Simulation summary

With r²SCAN, we obtain for Sc5Mg2Rh2Ag (P4/mbm, No. 127) a scandium 3d density of states at the Fermi energy per eV per scandium atom of 1.02, a rhodium 4d density of states at the Fermi energy per eV per rhodium atom of 0.23 and a silver 4d density of states at the Fermi energy per eV per silver atom of 0.058.

Calculations on Sc5Zr4Zn (P4/mmm, No. 123) with r²SCAN yield a scandium 3d density of states at the Fermi energy per eV per scandium atom of 0.75, a zirconium 4d density of states at the Fermi energy per eV per zirconium atom of 1.06 and a zinc 3d density of states at the Fermi energy per eV per zinc atom of 0.010.

With r²SCAN, we obtain for Sc2Ag3Ga2 (Cmmm, No. 65) a scandium 3d density of states at the Fermi energy per eV per scandium atom of 1.04, a silver 4d density of states at the Fermi energy per eV per silver atom of 0.054, a gallium 4s density of states at the Fermi energy per eV per gallium atom of 0.035 and a gallium 4p density of states at the Fermi energy per eV per gallium atom of 0.19.

Calculations on FeRh12Pt3 (P4/mmm) with r²SCAN yield an iron 3d density of states at the Fermi energy per eV per iron atom of 0.44, a rhodium 4d density of states at the Fermi energy per eV per rhodium atom of 1.38 and a platinum 5d density of states at the Fermi energy per eV per platinum atom of 1.09.

With r²SCAN, we obtain for Rh2GaB2 (I4/mmm) a rhodium 4d density of states at the Fermi energy per eV per rhodium atom of 0.46, a gallium 4s density of states at the Fermi energy per eV per gallium atom of 0.025, a gallium 4p density of states at the Fermi energy per eV per gallium atom of 0.28 and a boron 2p density of states at the Fermi energy per eV per boron atom of 0.11.

Calculations on Ti3NbZn4 (Pmmm) with r²SCAN yield a titanium 3d density of states at the Fermi energy per eV per titanium atom of 0.84, a niobium 4d density of states at the Fermi energy per eV per niobium atom of 0.78 and a zinc 3d density of states at the Fermi energy per eV per zinc atom of 0.011.

Calculations on Sc4NiPt2 (R-3m) with r²SCAN yield a scandium 3d density of states at the Fermi energy per eV per scandium atom of 0.52, a nickel 3d density of states at the Fermi energy per eV per nickel atom of 0.55 and a platinum 5d density of states at the Fermi energy per eV per platinum atom of 0.099.

Calculations on Ir5In3 (Cmmm) with r²SCAN yield an iridium 5d density of states at the Fermi energy per eV per iridium atom of 0.84, an indium 5s density of states at the Fermi energy per eV per indium atom of 0.052 and an indium 5p density of states at the Fermi energy per eV per indium atom of 0.18.

Calculations on Ga2Sn (I4/mmm, No. 139) with r²SCAN yield a gallium 4s density of states at the Fermi energy per eV per gallium atom of 0.099, a gallium 4p density of states at the Fermi energy per eV per gallium atom of 0.26, a tin 5s density of states at the Fermi energy per eV per tin atom of 0.082 and a tin 5p density of states at the Fermi energy per eV per tin atom of 0.35.

With r²SCAN, we obtain for SrPd4Si2 (P42/mnm, No. 136) a strontium 4d density of states at the Fermi energy per eV per strontium atom of 0.46, a palladium 4d density of states at the Fermi energy per eV per palladium atom of 0.34 and a silicon 3p density of states at the Fermi energy per eV per silicon atom of 0.65.

Calculations on Y6BiSb2Te3 (C2/m) with r²SCAN+rVV10 yield a tellurium 5p density of states at the Fermi energy per eV per tellurium atom of 0.076.

Calculations on ZrNi2In5 (I4/mmm, No. 139) with r²SCAN yield a zirconium 4d density of states at the Fermi energy per eV per zirconium atom of 0.95, a nickel 3d density of states at the Fermi energy per eV per nickel atom of 0.50, an indium 5s density of states at the Fermi energy per eV per indium atom of 0.030 and an indium 5p density of states at the Fermi energy per eV per indium atom of 0.17.